DFT results

compound & space group & system & method & remark & result \\
\hline
amorphous In-Ga-Zn oxide (In:Ga:Zn = 4:2:3) & - & O atom (bonded to 1 In and 2 Ga; 3.50 Å from the defect) at an O vacancy holding two H (charge +2; as one H on metal and a hydroxyl; the missing O was bonded to 2 In and 2 Ga; nearest metals Ga at 1.8 Å, Ga at 2.2 Å, In at 2.4 Å, In at 2.5 Å and Zn at 3.5 Å) & HSE06 on r²SCAN geometries & such values missed their lab check; a learned potential made the glass; the sign means little, as η is near 1 & quadrupole coupling C_Q of ¹⁷O 4.36 MHz \\
gas-phase dissociative ionization e⁻ + Ge(OH)(OtBu) → Ge(OH)⁺ + OtBu + 2 e⁻ & - & - & r²SCAN-D4//ωB97X-D3(BJ) & not checked against measurements & thermochemical threshold energy at 0 K 10.86 eV \\
a-InGaZnO (In:Ga:Zn = 4:1:1) & - & Ga atom (bonded to 5 O; 3.94 Å from the defect) at an O vacancy (charge 0; the missing O was bonded to 2 In and 2 Ga; nearest metals Ga at 1.5 Å, Ga at 1.7 Å, In at 2.3 Å, In at 2.4 Å and Ga at 3.4 Å) & DFT (r2SCAN) & not checked against measurements; a learned potential made the glass; the structure isn't a minimum in HSE06; with the core hole its sign may differ & initial-state Ga 1s binding-energy shift (relative to its element's mean in the defect-free film) -0.13 eV; initial-state Ga 1s binding-energy shift (relative to the same atom without the defect) 0.06 eV \\
gaseous PtF5⁻ & - & singlet, anion of: platinum pentafluoride & ωB97X-D3(BJ) & - & shortest Pt-F distance (center to ligand) 1.861 Å; longest Pt-F distance (center to ligand) 1.930 Å; smallest F-Pt-F angle 90 degrees; largest F-Pt-F angle 173 degrees \\
SiBrI2 adsorbed on Si-terminated TaSi2(10-12) & - & - & RPBE//rev-vdW-DF2 & the same calculation in rev-vdW-DF2 missed its lab check & formation energy (against HBr(g), SiH4(g), HI(g) and H2(g)) -2.18 eV \\
WSi2 & I4/mmm & platinum substitutional on tungsten & r²SCAN + defect scattering theory & not checked against measurements; only the initial slope, as a whole at.% may add far less & residual resistivity in the dilute limit (averaged over directions) 123 μΩ cm per at.%; residual resistivity in the dilute limit (along a) 136 μΩ cm per at.%; residual resistivity in the dilute limit (along c) 97.3 μΩ cm per at.% \\
amorphous Si3N4 film surface with NH2 and NH site densities of 4.3 and 4.3 nm⁻², respectively & - & reaction [C4H7O2]* + Ru(tmm)(CO)3 → [C4H7O2]Ru(tmm)(CO)2* + CO (Ru(tmm)(CO)3 = tricarbonyl(trimethylenemethane)ruthenium) at a full inhibitor layer of butanoic acid (bound by nPrCOOH + NH2* → C4H7O2* + NH3; 4.3 per nm²), A = 1.16 nm², P = 10 Pa & transition-state theory on r²SCAN+rVV10 & not checked against measurements; its edge-sharing tetrahedra may be unusually reactive; one patch of a glass that a learned potential made; the slab has a lower form; with estimated vibrations & log10 of the net rate per site in s⁻¹, ignoring competing reactions (150 °C) -21.4; log10 of the net rate per site in s⁻¹, ignoring competing reactions (250 °C) -17.4; log10 of the net rate per site in s⁻¹, ignoring competing reactions (350 °C) -14.6 \\
a-InGaO (In:Ga = 1:2) & - & Ga atom (neighbours O at 1.80, 1.86, 1.87 and 1.87 Å; nearest metal Ga at 3.13 Å; 4.53 Å from the defect) at an O vacancy (charge +1; the missing O was bonded to 3 Ga; nearest metals Ga at 1.8 Å, Ga at 2.3 Å, Ga at 2.7 Å, Ga at 2.9 Å and Ga at 3.0 Å) & LAK on r²SCAN geometries & not checked against measurements; a learned potential made the glass; it may ionize in a larger cell; the isotropic part lacks core polarization; this form is never the stable one in HSE06 & isotropic ⁶⁹Ga hyperfine coupling 108 MHz; principal ⁶⁹Ga hyperfine value (smallest in size) 104 MHz; principal ⁶⁹Ga hyperfine value (middle in size) 105 MHz; principal ⁶⁹Ga hyperfine value (largest in size) 114 MHz \\
gas-phase dissociative electron attachment e⁻ + Hf(OtBu)3 → Hf(OtBu)2⁻ + OtBu & - & - & B2GP-PLYP-D3(BJ)//ωB97X-D3(BJ) & not checked against measurements & thermochemical threshold energy at 0 K 4.93 eV \\
the gas-phase dissociative electron attachment e⁻ + CH2C≡CH → C2H⁻ + CH2 & - & parent molecule: propargyl radical & B2GP-PLYP-D3(BJ)//ωB97X-D3(BJ) & not checked against measurements & thermochemical threshold energy at 0 K 3.30 eV \\
thermal ALD of rhodium on Rh(111) from (acetylacetonato)(1,5-cyclooctadiene)rhodium and B2H6 & - & doses: 10 Pa for 2 s then 100 Pa for 10 s, with 5 s purges, acac: acetylacetonate, cod: 1,5-cyclooctadiene & a mean-field microkinetic model on r²SCAN+rVV10//rev-vdW-DF2 (worse than guessing on published processes) & this model missed its lab check; the model has no sink for the precursor's carbon, so any that stays limits growth; saturation is unsure, as dense layers rebuild the surface; the slab's lower magnetic state isn't used; no growth of Rh, with solid B favoured; that may be false, as this functional puts deposition too far uphill & net Rh growth per cycle (200 °C) 0.00 atoms/nm²; net Rh growth per cycle (300 °C) 0.00 atoms/nm²; net Rh growth per cycle (400 °C) 0.00 atoms/nm² \\
amorphous Al2O3 with 7.2 OH per nm² & - & MoCl5 adsorbed on a full inhibitor layer of pyrrole (bound by pyrrole + OH* → C4H4N* + H2O; 2.7 per nm²), less one molecule per cell,, 1.11 nm² cell, gas at 10 Pa & transition-state theory on rev-vdW-DF2//r²SCAN+rVV10 & not checked against measurements; one patch of a glass that a learned potential made; the slab has a lower form; with estimated vibrations & log10 of the equilibrium fractional coverage by the intact molecule, ignoring reactions (400 °C) -2.6 \\
4-atom Bi cluster on the Cu(111) surface & - & lowest-energy structure found, unreacted with the surface & RPBE & the same calculation in r2SCAN+rVV10 missed its lab check; a larger cell may hold a lower, longer shape & binding energy per atom against isolated adatoms (positive if bound) 0.25 eV; energy to detach one atom as an isolated adatom 0.27 eV; binding energy per atom against free atoms (positive if bound) 2.62 eV; energy to split into adsorbed clusters of 2 and 2 atoms 0.50 eV \\
otherwise H-terminated 4H-SiC(0001) with bilayer steps & - & reaction SiH3CH3(g) → SiH2CH3* + H* (dissociative adsorption; SiH2CH3 goes to the C atom and H to the Si atom) at an atom of a step's edge and a top atom bonded to it (bare C and bare Si), cell cross-section 2.62 nm² parallel to the surface & transition-state theory on rev-vdW-DF2//r²SCAN+rVV10 & r2SCAN+rVV10 missed its lab check on barriers & log10 of the rate of crossing the barrier in s⁻¹ (from the gas at 1 Torr, per free site, 1100 °C) 2.4; log10 of the rate of crossing the barrier in s⁻¹ (from the gas at 1 Torr, per free site, 1350 °C) 2.3; log10 of the rate of crossing the barrier in s⁻¹ (from the gas at 1 Torr, per free site, 1600 °C) 2.3; log10 of the rate constant of crossing the barrier in s⁻¹ (from the adsorbed state, 1100 °C) 10.8; log10 of the rate constant of crossing the barrier in s⁻¹ (from the adsorbed state, 1350 °C) 10.9; log10 of the rate constant of crossing the barrier in s⁻¹ (from the adsorbed state, 1600 °C) 11.0 \\
dissociation of gaseous ZrF3Cl⁺ into ZrF3 and Cl⁺ & - & - & ωB97M-V//ωB97X-D3(BJ) & not checked against measurements & dissociation energy at 0 K 6.21 eV \\
Mo-doped (11-23)[1-100] symmetric tilt GB in hcp Ru & - & one Ru atom replaced by solute per 0.83 nm² of GB, 1.7 Å from the boundary plane & DFT (r2SCAN) & this method missed its lab check & segregation energy from a substitutional site in bulk Ru (negative if bound) -0.20 eV \\